First-principles data

[rev-vdW-DF2] reaction Co(iPr-amd)2* → Co(CH3CH(CH3)NC(CH2)NCH(CH3)CH3)(iPr-amd)* + H* on Si-terminated CoSi2(111) precovered with 16.1 Si per nm², 1.49 nm² cell, iPr-amd: N,N'-diisopropylacetamidinate: breaking C-H bond distance at the TS = 1.86 Å, magnitude of the imaginary frequency at the transition state in the rigid-slab approximation = 176 cm⁻¹, net Bader charge on the adsorbate in the activated complex = -0.34 e, ΔE_ZPE‡ for the forward reaction = -0.19 eV